{"compound": "Co1 Ga8 La2", "space_group": "P4/mmm", "method": "MS2", "computed E_gap [eV]": 0.00}
{"compound": "As1 Ba2 Sb1 Si1", "space_group": "P21/m", "method": "DFT (PBEsol)", "remark": "doubtful", "density of states within about 0.2 eV of the Fermi energy [states/eV per atom]": 0.199}